Calculated properties

YbCd$_2$Sb$_2$ (space group #164), (10-10) facet, Cd (out of CdSb) termination above Sb (out of CdSb) and Yb by r2SCAN+rVV10 => mean tensile surface stress (τ$_{11}$ + τ$_{22}$)/2 1.2 N/m